hybrid DFT (HSE06) predicts that chlorine interstitial in a-In2O3 (site where it relaxes to chloride at q = -1, with Cl–In bonds of 2.56 and 2.97 Å, Fermi level at the CBM, referenced to ½Cl2) (remark: a learned potential made the glass; not checked against measurements; one site in one model) has a formation energy (charge -1) of -0.30 eV. DFT (r2SCAN) predicts that TiN (#225) (under (110)[001] shear, all other stress components relaxed) has a stiffness of the softest long-wavelength acoustic wave (at 21% shear strain) of 103.6 GPa and a stiffness of the softest long-wavelength acoustic wave (at 28% shear strain) of 47.5 GPa. r²SCAN-D4/SMD//B3LYP-D4 predicts that neutral Al–O bond hydrolysis in Al(OH)2(H2O)–OAl(OH)2(H2O) (Al2O3 cluster model) in water (3 extra explicit H2O, pure water, hydrolysis reaction) (remark: this method missed its lab check; includes the metal's uptake of water; the metal may hold too few waters; forms with a further bridge, which can be much lower, were left out) has a Gibbs energy of the reactant complex relative to the separated reactants (25 °C) of -20.5 kJ/mol, a Gibbs energy of the transition state relative to the separated reactants (Al-O breaks, 25 °C) of 12.1 kJ/mol and a Gibbs energy of the product complex relative to the separated reactants (25 °C) of -10.6 kJ/mol. PBEsol + dilute-defect thermodynamics gives hafnium displaced off-center from the silicon lattice site in HfSi2 (#63) (Si (4c), 1NN: Si, 2.39 Å) (remark: not checked against measurements) an effective formation energy at low temperature (stoichiometric crystal) of 3.40 eV. HSE06 on r²SCAN geometries gives an O atom (bonded to 2 Ga and 1 Zn at 1.81 to 1.88 Å) in amorphous multicomponent oxide with In, Ga and Zn cations in a mole ratio of 1:4:1 (melt-quench model no. 1, without defects) (remark: such values missed their lab check; a learned potential made the glass) a quadrupole coupling C_Q of ¹⁷O of 5.05 MHz. DFT (r2SCAN) predicts that an O atom (bonded to 1 In and 3 Zn; 2.81 Å from the defect) at an O vacancy holding one H (charge -1; as H on metal; the missing O was bonded to 1 In and 3 Zn; nearest metals Zn at 1.5 Å, Zn at 1.7 Å, Zn at 1.8 Å, Zn at 2.6 Å and Zn at 2.9 Å) in amorphous In-Zn-O with In:Zn = 1:3 (remark: not checked against measurements; a learned potential made the glass; metals trap two of the electrons, and in HSE06 such forms are almost never as stable as charge +1; without the cell's charged background, about 0.2 eV higher per unit of positive charge; with the core hole its sign may differ) has an initial-state O 1s binding-energy shift (relative to its element's mean in the defect-free film) of 0.07 eV and an initial-state O 1s binding-energy shift (relative to the same atom without the defect) of -0.08 eV. ωB97M-V//ωB97X-D3(BJ) predicts that gas-phase bond cleavage in SnH2(CF3)⁻ yielding SnH(CF3) + H⁻ (remark: not checked against measurements) has a dissociation energy at 0 K of 3.75 eV. PBEsol on r²SCAN geometries gives 1/6[11-2](111) slip in BN (#216) (slip between the narrowly spaced planes (glide set), 10×10²⁰ conduction electrons per cubic centimetre) (remark: not checked against measurements) a unstable stacking fault energy (relaxed only along the normal) of 3491 mJ/m² and a fault energy after the whole slip (relaxed only along the normal) of 238 mJ/m².